formula  space group  case  functional  remark  specific surface energy [J/m²]  measured
Ta6C2N  P312  (11-20) surface plane, 5.4 Å thick film  PET-MAD-S 1.6 (machine-learned potential)  -  3.7  -
orthorhombic palladium monosilicide  -  (100) surface plane, 11.1 Å thick film  DFT-PBEsol  -  1.8  -
Sn2AgLi2  I41/amd  (001) surface plane, 19.8 Å thick film  DFT-PBEsol  -  1.1  -
WNb  Cmmm  (010) surface plane, 4.5 Å thick film  DFT-PBE  doubtful: it includes the strain energy of another functional's geometry  2.6  -
Heusler SnMgNi2  -  (110) surface plane, 12.9 Å thick film  DFT (r2SCAN)  -  1.1  -
AlCo2Ti  P4/mmm  (110) surface plane, 4.1 Å thick film  DFT-PBEsol  -  2.1  -
δ-Ni2Al3  -  (0001) surface plane, 4.9 Å thick film  PW91  -  1.7  -
copper (Cu)  Fm-3m  (001) surface plane, 7.3 Å thick film  DFT-PBEsol  doubtful: it includes the strain energy of another functional's geometry  1.8  Cu (Fm-3m): mean surface energy = 1.65 J/m²
NbCrGe  P-62m  (10-10) surface, 17.4 Å film  DFT-PBEsol  doubtful  2.8  -
Sn3SeTe2  P-3m1  (10-10) surface plane, 11.3 Å thick film  DFT (LDA)  doubtful: it includes the strain energy of another functional's geometry  0.5  -
WTaC2  C2/m  (010) surface plane, 7.8 Å thick film  PET-MAD-S 1.6 (machine-learned potential)  -  3.0  -
calcium orthostannate (Ca2SnO4)  Pbam  (010) surface plane, 4.8 Å thick film  MACE-MPA-0 (machine-learned potential)  -  1.3  -
In  I-43d  (001) surface, 9.0 Å film  r²SCAN+rVV10  doubtful: it includes the strain energy of another functional's geometry  0.6  In (I4/mmm): mean surface energy = 0.674 J/m² (high temperature, near melting point)
VTaC2  P4/mmm  (110) surface plane, 6.5 Å thick film  DFT (r2SCAN)  -  1.5  -
yttrium nickel borocarbide (YNi2B2C)  I4/mmm  (100) surface plane, 5.3 Å thick film  DFT-PBEsol  -  2.5  -
CuPt-ordered InAlP2  R3m  (11-20) surface, 8.1 Å film  DFT-PBE  -  0.7  -